DFT results

[AM05] LaBi3 (Pm-3m) (remark: doubtful): average band velocity magnitude at E_F = 8.149 10⁵ m/s
[PBEsol] Al2SnZr (No. 25) (remark: doubtful): average band velocity magnitude at E_F = 4.903 10⁵ m/s
[LDA] SbZn3 (No. 221), on the lattice of TiZn3 (remark: doubtful): average band velocity magnitude at E_F = 13.09 10⁵ m/s
[PBEsol+D3(BJ)-ATM] GaMg2Tl (No. 216) (remark: doubtful): average band velocity magnitude at E_F = 10.01 10⁵ m/s
[r2SCAN] Ag3In (P-3m1), +2.4% biaxial strain in the (0001) plane (remark: doubtful): average band velocity magnitude at E_F = 11.45 10⁵ m/s, total energy per atom referenced to zero strain = 8.872 meV/atom
[PBE] ordered Si0.5Ge0.5 (No. 194): average band velocity magnitude at E_F = 11.71 10⁵ m/s, relative total energy (P3m1 phase taken as zero) = 306.7 meV/atom
[PBE] Al2CuNi (No. 160) (remark: doubtful): average band velocity magnitude at E_F = 4.998 10⁵ m/s
[PBE+D3] Cl2Cu (No. 123): average band velocity magnitude at E_F = 4.343 10⁵ m/s